With PBEsol, we obtain for Ca2V2O7 (C2/m) a low-frequency dielectric constant of 9.5.
With HSE06, we obtain for ordered Rb0.25K0.75BrF (#38) a calculated electronic band gap of 3.41 eV.
Calculations on CaSnSe2 (#166) with PBEsol yield an average electron effective mass of 0.19 mₑ.
Calculations on GaAuBi2 (#160) with PBEsol yield a mean atomic volume of 31.6 Å³ per atom.
Calculations on TiPt6Pd (#123) (at 10 GPa) with HSE06 yield a density of states within about 0.2 eV of the Fermi energy of 0.644 states/eV per atom.
With r²SCAN, we obtain for MgS2 (#205) (biaxially strained by +1% in the (001) plane) a total energy per atom referenced to zero strain of 1.525 meV/atom and an average in-plane stress (tensile positive) of 1.345 GPa.
Calculations on SrVNiAs2 (#119) with PBEsol yield a single-crystal elastic constant C13 of 55.22 GPa, a single-crystal elastic constant C33 of 83.95 GPa, a single-crystal elastic constant C44 of 31.96 GPa, a maximum spin magnetic moment on a single atom of 1.040 Bohr magnetons, a Poisson's ratio νH in the Hill approximation of 0.296 and a longitudinal sound velocity vl (polycrystalline) of 4.456 km s⁻¹.
Calculations on LiTaTe2 (P63/mmc) with LAK yield a mean atomic volume of 23.7 Å³ per atom.